Calculated properties

* missing O atom near the interface of amorphous Al2O3 with amorphous SiO2, 0.1 Å into the amorphous SiO2 from interface 2, at a site bonded to 1 Al + 1 Si: r²SCAN (remark: one site in one model; a metastable level in HSE06; a nearby site is lower; a lower state of another sort isn't counted; includes a wider rearrangement of the stack; not converged with the cell's size; the same calculation in HSE06 missed its lab check) thermodynamic transition level ε(+2/+1) relative to the valence band maximum of amorphous Al2O3 1.15 eV